First-principles data

[hybrid DFT (HSE06)] α-Al2O3 (R-3c), Cl on O's site, net spin 1 μB at charge 0 and 0 μB at charge -1 (remark: one charge is never the lowest (negative U); such energies were too low in their lab check): vertical optical ionization energy, electron to the conduction band, initial charge state -1 = 2.73 eV, vertical emission energy for recombination of a valence band hole with the defect in charge state -1 = 5.38 eV